DFT results

Compound & Symmetry & System & Functional & Remark & Result \\
\hline
Sc$_2$IrO$_6$ & P4$_2$/mnm, no. 136 & (001) face, slab thickness = 9.3 Å & HSE06 & doubtful: it includes the strain energy of another functional's geometry & surface energy 1.7 J/m² \\
La$_3$P$_2$ & R$\bar{3}$m, no. 166 & neutral $\mathrm{V_{La}}$ center (3-fold site), P-rich limit, 35-atom supercell & vdW-DF2 & doubtful: it includes the strain energy of another functional's geometry & formation energy 0.1 eV \\
WPd2Pt & Fmmm & - & r2SCAN & - & volume 15 Å³ per atom \\
Li$_4$CaSb$_2$ & R$\bar{3}$m, no. 166 & $\mathrm{Cd_{Li}}$ center (11-fold site), 1 out of 28 & PBEsol & - & calculated widest gap near the Fermi level 0.525 eV; calculated gap between filled and empty levels 0.000 eV \\